DFT results

| compound | system | functional | remark | result |
|---|---|---|---|---|
| manganese cluster (n = 4) on a monolayer MoTe₂ support | minimum-energy configuration found, non-reacted with the surface | r2SCAN+rVV10 | this method missed its lab check; rests on an intact structure that is metastable against reacting with the surface | binding energy per atom relative to free atoms (positive = bound) 1.59 eV; binding energy relative to separate adsorbed clusters of 2 and 2 atoms (positive if bound) -0.40 eV |
| a 3-atom Nb cluster on α-cristobalite SiO2(101) with 4.9 single silanols per nm² | lowest form found, unreacted with the surface | rev-vdW-DF2 | the same calculation in r2SCAN+rVV10 missed its lab check; may include a change of the surface itself; rests on an intact structure that is metastable against reacting with the surface; the program warned about an electronic state | binding energy per atom relative to free atoms (positive = bound) 3.89 eV |
| a 4-atom Bi cluster on 4H-SiC(0001), with one H on each top Si atom | lowest form found, unreacted with the surface | PBEsol | the same calculation in r2SCAN+rVV10 missed its lab check | binding energy per atom relative to free atoms (positive = bound) 2.44 eV; binding energy relative to separate adsorbed clusters of 2 and 2 atoms (positive if bound) 3.46 eV |